Computed values

Calculations on a (001) slab of CoAsS (Pca2₁, No. 29) (outermost layer S, subsurface Co, from the bulk band edges) with HSE06 yield an ionisation energy of 5.59 eV.

Calculations on a (100) slab of Ag₃FeF₈ (P1, No. 1) (outermost layer Ag, subsurface F, from the bulk band edges) with HSE06 yield an ionisation energy of 8.17 eV.

With HSE06, we obtain for a (111) slab of GaTaO₄ (C2/m, No. 12) (outermost layer O, subsurface TaO and Ga, from the bulk band edges) an ionisation energy of 8.35 eV.

With r2SCAN, we obtain for a (001) slab of YWN₃ (P2₁/m, No. 11) (outermost layer N, subsurface W, from the bulk band edges) an ionisation energy of 6.15 eV.

With HSE06, we obtain for a (1̄11) slab of C₁₄H₂₀CoCuN₄O₁₂ (P1̄, No. 2) (outermost layer H, subsurface H and O, from the bulk band edges) an ionisation energy of 5.57 eV.

Calculations on a (010) slab of Rb₂AgAsS₄ (P1̄, No. 2) (outermost layer Rb, subsurface S, from the bulk band edges) with r2SCAN+rVV10 yield an ionisation energy of 4.14 eV.

With HSE06, we obtain for the (110) surface of PbF2 (Fm-3m) (ending in half a plane of PbF2 over PbF2, from the bulk band edges) an ionisation energy of 7.27 eV.

With r2SCAN+rVV10, we obtain for the (11-20) surface of rhombohedral CsGeBr3 (R3m) (ending in Br over CsGeBr, from the bulk band edges) an ionisation energy of 4.98 eV.

With HSE06, we obtain for a (101̄0) slab of Rb₂ZrF₆ (P3̄m1, No. 164) (outermost layer RbF, subsurface 2 F, from the bulk band edges) an ionisation energy of 9.00 eV.

With HSE06, we obtain for a (101) slab of AgCuHgSiSe₄ (I4̄, No. 82) (outermost layer a half-occupied layer of Hg, subsurface Se, from the bulk band edges) an ionisation energy of 5.56 eV.

Calculations on a (110) slab of K₃ZnH₅ (I4/mcm, No. 140) (outermost layer K, subsurface 2 H, from the bulk band edges) with HSE06 yield an ionisation energy of 4.26 eV.

Calculations on a (001) slab of perovskite ScVO₃ (outermost layer 2 O, subsurface O, from the bulk band edges) with r2SCAN+U yield an ionisation energy of 4.55 eV.